| crystal | system | functional | remark | total cross section for ionization by electron impact at 10 eV [Å²] |
|---|---|---|---|---|
| gaseous RhMe3 | name: trimethylrhodium | binary-encounter-Bethe (BEB) theory on Hartree-Fock orbitals with an ωB97M-V threshold | not checked against measurements | 0.296 |